| Compound | System | Method | Remark | Result |
|---|---|---|---|---|
| SiO2(101) (α-cristobalite, single SiOH: 4.9 nm⁻²) | O atom (in Cl2HOV; bonded to H and V; accepting an H bond from O) of the adsorbed product of the step O-VCl3* + H2O + H2O → O-VCl2(OH)* + HCl + H2O (earlier: VCl4 binds at O-H and loses Cl as HCl), coverage 0.61 per nm² | r2SCAN ΔSCF on r2SCAN+rVV10 geometries | its lab check passed, but had no case like this; the product may have lower forms | O 1s binding energy (referenced to the vacuum level of the adsorbate-free surface, calibrated to one measured line) 537.91 eV; O 1s chemical shift referenced to the substrate's own O 1s line -0.06 eV; O 1s BE shift from the substrate line (initial-state part only) 0.55 eV; final-state term of ΔE_B(O 1s) relative to the substrate peak -0.61 eV |
| GaN(10-10) surface with every topmost Ga capped by one NH2 and every topmost N by one H | O atom (in O2; bonded to O, and to Ga of the surface; accepting an H bond from N) of reacted O3 (split into H2NO (with NH2 from the slab, with no bond to the surface) and O2 (on Ga)), coverage 1.01 per nm² | HSE06 ΔSCF on r2SCAN+rVV10 geometries | its lab check passed, but had no case like this; other products may be lower | O 1s binding energy (referenced to the vacuum level of the adsorbate-free surface, calibrated to one measured line) 536.10 eV |
| HfO2(-111) (monoclinic, hydroxylated, 2.3 terminal OH nm⁻² + 2.3 bridging OH nm⁻²) | surface O atom (bonded to 2 Hf, and to Ti of the adsorbate; 0.5 Å below the adsorbate-free surface's top heavy atom) beside intact adsorbed TiI4, coverage 0.76 per nm² | r2SCAN ΔSCF on r2SCAN+rVV10 geometries | its lab check passed, but had no case like this; a bond of the surface opens | O 1s binding energy (referenced to the vacuum level of the adsorbate-free surface, calibrated to one measured line) 535.95 eV; O 1s chemical shift referenced to the substrate's own O 1s line 0.74 eV; O 1s BE shift from the substrate line (initial-state part only) 1.12 eV; final-state term of ΔE_B(O 1s) relative to the substrate peak -0.38 eV |
| clean (101) face of TiO2 in the anatase structure | O atom (bonded to C, and to Ti of the surface; accepting an H bond from O) of intact adsorbed acetylacetone (enol), coverage 0.86 per nm² | HSE06 ΔSCF on r2SCAN+rVV10 geometries | - | O 1s binding energy (referenced to the vacuum level of the adsorbate-free surface, calibrated to one measured line) 537.74 eV; O 1s chemical shift referenced to the substrate's own O 1s line 2.09 eV |
| monoclinic ZrO2(-111) hydroxylated to 4.5 bridged OH groups/nm² | surface O atom (bonded to 3 Zr, and to Hf of the adsorbate; 0.8 Å below the adsorbate-free surface's top heavy atom) beside intact adsorbed Hf(NMe2)4, coverage 0.75 per nm² | PBEsol ΔSCF on r2SCAN+rVV10 geometries | its lab check passed, but had no case like this; a bond of the surface opens | O 1s binding energy (referenced to the vacuum level of the adsorbate-free surface, calibrated to one measured line) 534.78 eV; O 1s chemical shift referenced to the substrate's own O 1s line -0.05 eV |
| α-Al2O3 (0001) (hydroxylated, bridging OH: 15.3 nm⁻²) | surface O atom (bonded to 2 Al, and to Al of the adsorbate; level with the adsorbate-free surface's top heavy atom) beside the adsorbed product of the step O-H* + AlBr3 → O-AlBr2* + HBr, coverage 0.73 per nm² | PBEsol ΔSCF on r2SCAN+rVV10 geometries | its lab check passed, but had no case like this; the product may have lower forms | O 1s binding energy (referenced to the vacuum level of the adsorbate-free surface, calibrated to one measured line) 534.21 eV; O 1s chemical shift referenced to the substrate's own O 1s line -0.13 eV |